thermal ALD of RuAl on Al-terminated RuAl(100) from Ru(CO)5, then AlH(CH3)2, doses: 10 Pa for 2 s then 100 Pa for 10 s, with 5 s purges by a mean-field microkinetic model on RPBE//rev-vdW-DF2 (worse than guessing on published processes) (remark: this model missed its lab check; growth from the precursor alone may be false; the model has no sink for the precursor's carbon, so any that stays limits growth; some by-products' volatility is assumed; the cycles deposit an excess of the co-reactant's metal, with solid Al2O3 favoured; the co-reactant alone keeps depositing its own metal) -> net Al deposition per ALD cycle at 300 °C 6.9 atoms/nm², net Ru deposition per ALD cycle at 300 °C 0.00 atoms/nm²
TiAl thermal ALD (Ti(N(CH3)2)4/purge/AlI3/purge/H2/purge) on γ-TiAl(110) with Al termination, doses: 10 Pa for 2 s then 100 Pa for 10 s then 100 Pa for 10 s, with 5 s purges by a mean-field microkinetic model on rev-vdW-DF2 (worse than guessing on published processes) (remark: this model missed its lab check; the model has no sink for the precursor's carbon, so any that stays limits growth; saturation is unsure, as dense layers rebuild the surface; no growth of TiAl, with solid TiC favoured; that may be false, as this functional puts deposition too far uphill; not yet steady) -> net Al deposition per ALD cycle at 100 °C 0.0076 atoms/nm², net Ti deposition per ALD cycle at 100 °C -0.0060 atoms/nm², net Al deposition per ALD cycle at 200 °C 0.00 atoms/nm², net Ti deposition per ALD cycle at 200 °C 0.00 atoms/nm²
thermal ALD of CoAl on Al/Co-terminated CoAl(110) from CoCp(CO)2, then Al(CH3CH(CH2)CH3)3, doses: 10 Pa for 2 s then 100 Pa for 10 s, with 5 s purges by a mean-field microkinetic model on RPBE//rev-vdW-DF2 (worse than guessing on published processes) (remark: this model missed its lab check; the model has no sink for the precursor's carbon, so any that stays limits growth; no growth of CoAl, with solid C favoured; that may be false, as this functional puts deposition too far uphill) -> net Al deposition per ALD cycle at 400 °C 0.00 atoms/nm², net Co deposition per ALD cycle at 400 °C 0.00 atoms/nm²
thermal ALD of CuAl2 on Al-terminated θ-CuAl2(001) from Cu(P(CH3)3)(acac), then AlCl3, then H2, doses: 10 Pa for 2 s then 100 Pa for 10 s then 100 Pa for 10 s, with 5 s purges, acac: acetylacetonate by a mean-field microkinetic model on RPBE//rev-vdW-DF2 (worse than guessing on published processes) (remark: this model missed its lab check; the precursor already loosens a ligand as it lands; the model has no sink for the precursor's carbon, so any that stays limits growth; saturation is unsure, as dense layers rebuild the surface; no growth of CuAl2; that may be false, as this functional puts deposition too far uphill; not yet steady) -> net Al deposition per ALD cycle at 400 °C -0.058 atoms/nm², net Cu deposition per ALD cycle at 400 °C -0.029 atoms/nm²
thermal ALD of RhAl on Al/Rh-terminated RhAl(110) from Rh(acac)3, then Al(CH3CH(CH2)CH3)3, doses: 10 Pa for 2 s then 100 Pa for 10 s, with 5 s purges, acac: acetylacetonate by a mean-field microkinetic model on r2SCAN+rVV10//rev-vdW-DF2 (worse than guessing on published processes) (remark: this model missed its lab check; the model has no sink for the precursor's carbon, so any that stays limits growth; no growth of RhAl, with solid Al2O3 favoured; that may be false, as this functional puts deposition too far uphill) -> net Al deposition per ALD cycle at 100 °C 0.00 atoms/nm², net Rh deposition per ALD cycle at 100 °C 0.00 atoms/nm²
thermal ALD cycle Ir(CH2CHCH2)3 → purge → Al(CH3)2Cl → purge → H2 → purge for IrAl on the Al/Ir-terminated (110) surface of IrAl, doses: 10 Pa for 2 s then 100 Pa for 10 s then 100 Pa for 10 s, with 5 s purges by a mean-field microkinetic model on r2SCAN+rVV10//rev-vdW-DF2 (worse than guessing on published processes) (remark: this model missed its lab check; the model has no sink for the precursor's carbon, so any that stays limits growth; some by-products' volatility is assumed; no growth of IrAl, with solid C favoured; that may be false, as this functional puts deposition too far uphill) -> net Al deposition per ALD cycle at 100 °C 0.00 atoms/nm², net Ir deposition per ALD cycle at 100 °C 0.00 atoms/nm²
ABC-type thermal ALD process for Al3Ti on Al-terminated Al3Ti(110) (A = Ti(N(CH3)2)4, B = AlCl3, C = H2), doses: 10 Pa for 2 s then 100 Pa for 10 s then 100 Pa for 10 s, with 5 s purges by a mean-field microkinetic model on optB88-vdW//rev-vdW-DF2 (worse than guessing on published processes) (remark: this model missed its lab check; the model has no sink for the precursor's carbon, so any that stays limits growth; saturation is unsure, as dense layers rebuild the surface; etching, with solid C favoured; that may be false, as this functional puts deposition too far uphill; the amount may depend on the film's assumed reach) -> net Al deposition per ALD cycle at 400 °C -11 atoms/nm², net Ti deposition per ALD cycle at 400 °C -3.8 atoms/nm²
thermal ALD of NiAl on Al/Ni-terminated NiAl(110) from Ni(PF3)4, then Al(C2H5)3, doses: 10 Pa for 2 s then 100 Pa for 10 s, with 5 s purges by a mean-field microkinetic model on optB88-vdW//rev-vdW-DF2 (worse than guessing on published processes) (remark: this model missed its lab check; no growth of NiAl, with solid C favoured; that may be false, as this functional puts deposition too far uphill; not yet steady) -> net Al deposition per ALD cycle at 300 °C 0.00 atoms/nm², net Ni deposition per ALD cycle at 300 °C 0.00 atoms/nm², net Al deposition per ALD cycle at 400 °C 0.13 atoms/nm², net Ni deposition per ALD cycle at 400 °C 0.00 atoms/nm²